Co₂Si [P6̄2m] by LDA => density of states N(E) averaged over approximately E_F ± 0.2 eV 1.057 states/eV per atom, spin polarization near the Fermi level -46.70 %, largest single-site spin moment (m_max) 0.958 μ_B
tetragonal CuSrO₂, uniaxial strain ε = +3.6% along [110] by AM05 => density of states N(E) averaged over approximately E_F ± 0.2 eV 0.188 states/eV per atom, mean Fermi velocity ⟨v_F⟩ 6.542 10⁵ m/s
Cu3Sn [Pm-3m] by PBEsol => density of states N(E) averaged over approximately E_F ± 0.2 eV 0.282 states/eV per atom, mean Fermi velocity ⟨v_F⟩ 10.85 10⁵ m/s, Drude ħω_p (rms average over x, y and z) 8.262 eV, mean ρ_0 × λ over crystal directions 8.192 10⁻¹⁶ Ω m²
AgCu₄Y [F4̄3m], at the lattice parameters of YPd₄Ag by HISS => density of states N(E) averaged over approximately E_F ± 0.2 eV 0.512 states/eV per atom
Sc₂SiTe [R3̄m] by r2SCAN => density of states N(E) averaged over approximately E_F ± 0.2 eV 0.157 states/eV per atom, mean Fermi velocity ⟨v_F⟩ 5.684 10⁵ m/s
SnMn₄Mg [F4̄3m] by HSE06 => density of states N(E) averaged over approximately E_F ± 0.2 eV 0.719 states/eV per atom
In2GaNSb2 [P3m1], +1.5% biaxial strain in the (11-20) plane by LDA => density of states N(E) averaged over approximately E_F ± 0.2 eV 0.229 states/eV per atom, strain energy E_s 3.564 meV per atom, mean in-plane stress σ_∥ (positive = tensile) 1.494 GPa
Sc2HfN [Immm], +2.4% biaxial strain in the (001) plane by r2SCAN => density of states N(E) averaged over approximately E_F ± 0.2 eV 0.721 states/eV per atom, mean Fermi velocity ⟨v_F⟩ 2.821 10⁵ m/s, strain energy E_s 17.34 meV per atom, mean in-plane stress σ_∥ (positive = tensile) 6.303 GPa
Sn₂ZnCoO₆ [R3] by PBEsol+SOC => density of states N(E) averaged over approximately E_F ± 0.2 eV 0.237 states/eV per atom, largest single-site spin moment (m_max) 2.579 μ_B, largest orbital moment magnitude on any atom 0.157 μ_B
CrBaF₆ [R3̄m], pressure: 8 GPa by r2SCAN+rVV10 (remark: doubtful: the run may have ended in a false, metastable or unconverged electronic or spin state) => density of states N(E) averaged over approximately E_F ± 0.2 eV 0.605 states/eV per atom
AuTa [P4/nmm] by MS-PBEl => density of states N(E) averaged over approximately E_F ± 0.2 eV 0.939 states/eV per atom, mean Fermi velocity ⟨v_F⟩ 3.041 10⁵ m/s
Ru2CoAl3 [Cmmm] by r2SCAN => density of states N(E) averaged over approximately E_F ± 0.2 eV 0.690 states/eV per atom
Ru₃CN₂ [Amm2] by optB88-vdW => density of states N(E) averaged over approximately E_F ± 0.2 eV 0.648 states/eV per atom
Ti6GaSn2 [P-62m] by AM05 => density of states N(E) averaged over approximately E_F ± 0.2 eV 0.822 states/eV per atom
CuPdCa [Imma] by optB88-vdW => density of states N(E) averaged over approximately E_F ± 0.2 eV 0.315 states/eV per atom
Nb4C3N [Cmmm], on the lattice of Hf4C3N by r2SCAN => density of states N(E) averaged over approximately E_F ± 0.2 eV 0.281 states/eV per atom